First-principles data

* bare Si(111), with adatoms and rest atoms (2×2), surface Si atom (bonded to 3 Si, and to Hf of the adsorbate; 1.1 Å below the adsorbate-free surface's top heavy atom) beside reacted HfCl4 (split into Cl3Hf (on Si) and Cl (on Si)), coverage 0.65 per nm²: HSE06 ΔSCF on r2SCAN+rVV10 geometries (remark: its lab check passed, but had no case like this; the real surface's full reconstruction is left out; other products may be lower) EB(Si 2p3/2) (adsorbate-free surface E_vac = 0, calibrated to one experimental line) 103.90 eV, Si 2p3/2 BE shift from the substrate signal -0.20 eV